Calculations on the reaction C=C + HCl → C(Cl)-CH of one molecule with one C=C bond in a-C:H with a hydrogen content of 36 at.% (simulation cell C96H54) (at one 1.32 Å bond picked as typical, with the attacked C bonded to 3 C, and the double bond's other C to 3 C at angles of 116° and 126° to the bond, in the product) with r2SCAN+rVV10 (remark: the glass is a bond-switching model) yield a distance from the attacked C to the double bond's other C of 1.53 Å, a C···Cl separation of the attacked centre and the guest molecule's Cl of 1.91 angstrom, a separation between the incoming molecule's Cl and the transferred H of 2.18 angstrom and a distance from the double bond's other C to the transferred H of 1.08 Å.